First-principles data

When an O atom (bonded to 1 In and 3 Zn; 3.05 Å from the defect) at an O vacancy (charge +2; the missing O was bonded to 1 In and 2 Ga; nearest metals Ga at 2.4 Å, Zn at 2.7 Å, Ga at 2.7 Å, In at 2.8 Å and Zn at 2.8 Å) in a-InGaZnO$_{4}$ (cooling rate 3 K/ps) is calculated with r2SCAN (remark: not checked against measurements; a learned potential made the glass; without the cell's charged background, about 0.2 eV higher per unit of positive charge; with the core hole its sign may differ), the initial-state O 1s binding energy relative to the average for oxygen in the defect-free film is 0.37 eV and the initial-state ΔBE(O 1s) vs. the same atom without the defect is 0.11 eV.
We ran r2SCAN on an O atom (bonded to 3 Ga; 3.23 Å from the defect) at an O vacancy holding one H (charge +1; as H on metal; the missing O was bonded to 2 Ga and 1 Zn; nearest metals Ga at 1.8 Å, Zn at 2.2 Å, Ga at 2.8 Å, Ga at 3.1 Å and Ga at 3.3 Å) in amorphous GaZnO_x (Ga/Zn = 2/1) (remark: not checked against measurements; a learned potential made the glass; without the cell's charged background, about 0.2 eV higher per unit of positive charge; with the core hole its sign may differ) and found that its initial-state O 1s binding energy relative to the average for oxygen in the defect-free film is 0.80 eV and its initial-state ΔBE(O 1s) vs. the same atom without the defect is 0.30 eV.
We ran r2SCAN on an O atom (bonded to 3 In and 1 Zn; 2.71 Å from the defect) at interstitial H (charge -1; as a hydroxyl; nearest metals Zn at 2.5 Å, In at 2.5 Å, In at 2.5 Å, In at 2.7 Å and Zn at 2.9 Å) in a-InGaZnO (In:Ga:Zn = 4:2:3) (remark: not checked against measurements; a learned potential made the glass; it may ionize in a larger cell; metals trap two of the electrons, and in HSE06 such forms are almost never as stable as charge +1; without the cell's charged background, about 0.2 eV higher per unit of positive charge; with the core hole its sign may differ) and found that its initial-state O 1s binding energy relative to the average for oxygen in the defect-free film is -0.08 eV and its initial-state ΔBE(O 1s) vs. the same atom without the defect is -0.09 eV.
We ran r2SCAN on an O atom (bonded to 1 Ga and 2 Zn; 2.93 Å from the defect) at an O vacancy holding two H (charge +2; as one H on metal and a hydroxyl; the missing O was bonded to 2 Ga and 2 Zn; nearest metals Ga at 1.8 Å, Zn at 2.6 Å, Zn at 2.9 Å, Ga at 3.0 Å and Zn at 3.1 Å) in amorphous GaZnO_x (Ga/Zn = 1/1) (remark: not checked against measurements; a learned potential made the glass; without the cell's charged background, about 0.2 eV higher per unit of positive charge; with the core hole its sign may differ) and found that its initial-state O 1s binding energy relative to the average for oxygen in the defect-free film is 0.28 eV and its initial-state ΔBE(O 1s) vs. the same atom without the defect is 0.50 eV.
We ran r2SCAN on an O atom (bonded to 4 In; 3.11 Å from the defect) at an O vacancy (charge 0; the missing O was bonded to 4 In; nearest metals In at 1.7 Å, In at 2.3 Å, In at 2.6 Å, In at 2.7 Å and Ga at 3.4 Å) in amorphous In-Ga-Zn oxide (In:Ga:Zn = 10:1:1) (remark: not checked against measurements; a learned potential made the glass; it may ionize in a larger cell; with the core hole its sign may differ) and found that its initial-state O 1s binding energy relative to the average for oxygen in the defect-free film is 0.18 eV and its initial-state ΔBE(O 1s) vs. the same atom without the defect is -0.03 eV.
When an O atom (bonded to 1 In and 2 Ga; 2.63 Å from the defect) at interstitial H (charge -1; as H on metal; nearest metals Zn at 1.7 Å, Ga at 1.7 Å, Zn at 2.8 Å, Zn at 2.9 Å and Ga at 3.1 Å) in amorphous In-Ga-Zn oxide (In:Ga:Zn = 5:1:3) is calculated with r2SCAN (remark: not checked against measurements; a learned potential made the glass; usually not the lowest form at this charge; includes a lasting rearrangement of the glass; without the cell's charged background, about 0.2 eV higher per unit of positive charge; with the core hole its sign may differ), the initial-state O 1s binding energy relative to the average for oxygen in the defect-free film is 0.02 eV and the initial-state ΔBE(O 1s) vs. the same atom without the defect is -0.35 eV.
When an O atom (bonded to 1 In, 1 Ga and 1 Zn; to 2 In, 1 Ga and 1 Zn without the defect; 2.60 Å from the defect) at an O vacancy holding one H (charge +1; as H on metal; the missing O was bonded to 2 In and 2 Zn; nearest metals Zn at 1.8 Å, In at 2.2 Å, Zn at 2.6 Å, In at 3.1 Å and Ga at 3.1 Å) in a-InGaZnO (In:Ga:Zn = 3:1:1) is calculated with r2SCAN (remark: not checked against measurements; a learned potential made the glass; without the cell's charged background, about 0.2 eV higher per unit of positive charge; with the core hole its sign may differ), the initial-state O 1s binding energy relative to the average for oxygen in the defect-free film is 0.07 eV and the initial-state ΔBE(O 1s) vs. the same atom without the defect is -0.06 eV.
We ran r2SCAN on an O atom (bonded to 2 Ga and 1 Zn; 3.03 Å from the defect) at interstitial H (charge +1; as a hydroxyl; nearest metals Ga at 2.3 Å, Zn at 2.6 Å, Ga at 2.9 Å, In at 3.1 Å and Ga at 3.2 Å) in amorphous In-Ga-Zn oxide (In:Ga:Zn = 2:2:1) (remark: not checked against measurements; a learned potential made the glass; includes a lasting rearrangement of the glass; without the cell's charged background, about 0.2 eV higher per unit of positive charge; with the core hole its sign may differ) and found that its initial-state O 1s binding energy relative to the average for oxygen in the defect-free film is 0.42 eV and its initial-state ΔBE(O 1s) vs. the same atom without the defect is -0.04 eV.
We ran r2SCAN on an O atom (bonded to 3 Zn; 3.59 Å from the defect) at an O vacancy holding one H (charge +1; as H on metal; the missing O was bonded to 2 Ga and 1 Zn; nearest metals Ga at 1.8 Å, Zn at 2.3 Å, Ga at 2.3 Å, Zn at 3.1 Å and Ga at 3.1 Å) in a-InGaZnO (In:Ga:Zn = 1:3:6) (remark: not checked against measurements; a learned potential made the glass; without the cell's charged background, about 0.2 eV higher per unit of positive charge; with the core hole its sign may differ) and found that its initial-state O 1s binding energy relative to the average for oxygen in the defect-free film is -0.25 eV and its initial-state ΔBE(O 1s) vs. the same atom without the defect is 0.04 eV.
When an O atom (bonded to 1 In and 2 Ga; 3.14 Å from the defect) at an O vacancy (charge +2; the missing O was bonded to 2 In and 1 Ga; nearest metals In at 2.1 Å, In at 2.7 Å, Ga at 3.0 Å, Ga at 3.1 Å and Ga at 3.2 Å) in amorphous In-Ga oxide (In:Ga = 1:1) is calculated with r2SCAN (remark: not checked against measurements; a learned potential made the glass; includes a lasting rearrangement of the glass; without the cell's charged background, about 0.2 eV higher per unit of positive charge; with the core hole its sign may differ), the initial-state O 1s binding energy relative to the average for oxygen in the defect-free film is -0.27 eV and the initial-state ΔBE(O 1s) vs. the same atom without the defect is 0.21 eV.
We ran r2SCAN on an O atom (bonded to 1 In and 2 Ga; 2.75 Å from the defect) at interstitial H (charge -1; as a hydroxyl; nearest metals Ga at 2.5 Å, Ga at 2.6 Å, Ga at 2.6 Å, In at 2.9 Å and In at 2.9 Å) in amorphous In-Ga-Zn oxide (In:Ga:Zn = 2:3:1) (remark: not checked against measurements; a learned potential made the glass; it may ionize in a larger cell; metals trap two of the electrons, and in HSE06 such forms are almost never as stable as charge +1; without the cell's charged background, about 0.2 eV higher per unit of positive charge; with the core hole its sign may differ) and found that its initial-state O 1s binding energy relative to the average for oxygen in the defect-free film is 0.20 eV and its initial-state ΔBE(O 1s) vs. the same atom without the defect is 0.03 eV.
We ran r2SCAN on an O atom (bonded to 3 In and 1 Zn; 2.70 Å from the defect) at an O vacancy holding one H (charge -1; as H on metal; the missing O was bonded to 2 In and 2 Zn; nearest metals Zn at 1.9 Å, In at 2.1 Å, In at 2.1 Å, Zn at 2.5 Å and In at 3.2 Å) in amorphous In-Ga-Zn oxide (In:Ga:Zn = 5:1:6) (remark: not checked against measurements; a learned potential made the glass; it may ionize in a larger cell; metals trap two of the electrons, and in HSE06 such forms are almost never as stable as charge +1; without the cell's charged background, about 0.2 eV higher per unit of positive charge; with the core hole its sign may differ) and found that its initial-state O 1s binding energy relative to the average for oxygen in the defect-free film is 0.28 eV and its initial-state ΔBE(O 1s) vs. the same atom without the defect is 0.04 eV.